DFT results

Formula & Space group & Case & Theory & Remark & Result \\
\hline
UFeS3 & Cmcm & [001] axis strained uniaxially by +1.6% & DFT-LDA & - & magnetic moment 0.40 μ_B/atom \\
YbSb2O4I & P4/mmm, tetragonal & - & GGA-PBEsol & - & elastic stiffness c44 29.10 GPa; isotropic Poisson ratio (VRH) 0.255; v$_{L}$ (polycrystal) 4.189 km/s; shear sound speed (polycrystalline) 2.402 km/s; Debye characteristic temperature from elastic data 314.7 K \\
RbFr$_{3}$BrCl$_{3}$ & Amm2, #38 & - & GGA-PBEsol & - & calculated lowest direct bandgap 4.111 eV \\
Co$_{3}$Cr & Pmmn, #59 & - & MS-B86bl & doubtful: it includes the strain energy of another functional's geometry & heat of formation 0.08 eV/atom \\
BaSrCa$_{4}$P$_{2}$Bi$_{2}$ & P4mm, #99 & ordered P4mm structure with 100% unlike-atom pairs & GGA-PBEsol & - & ΔE relative to the I4mm configuration 4.622 meV/atom \\
Sn$_{4}$AlCu$_{3}$Ca$_{2}$ & P-4m2, #115 & in the Ca$_{2}$Cu$_{3}$AlGe$_{4}$ lattice & optB88-vdW & - & N(E) within ~0.2 eV of E$_{F}$ 0.190 states/eV per atom \\
W$_{3}$TaS$_{4}$Se$_{4}$ & Imm2, #44 & under biaxial strain of -2.4% in the (010) plane & HSE06+D3(BJ) & - & calculated energy gap 0.00 eV \\
YRuF$_{6}$ & R-3m, #166 & in the RuAuF$_{6}$ lattice & HSE & - & magnetic moment 0.12 μ_B/atom \\
HfSrN$_{2}$O$_{8}$ & P-3, #147 & - & HSE & - & calculated energy gap 5.64 eV \\
Co$_{2}$MnCrZr$_{2}$ & Cmcm, #63 & - & r²SCAN & doubtful: it relaxed to a cell whose proportions differ from the given one's by over 8% & N(E) within ~0.4 eV of E$_{F}$ 0.752 states/eV per atom; degree of spin polarisation around E$_{F}$ -8.56 %; largest atomic spin magnetic moment 3.069 Bohr magnetons \\
Ag$_{3}$K$_{3}$SbAs & R3m, #160 & - & HISS & - & calculated lowest direct bandgap 2.011 eV; median optical excitation energy 3.821 eV \\
YBaSe$_{2}$Cl & P4/mmm, #123 & - & r²SCAN & - & electron effective mass m* 0.40 mₑ \\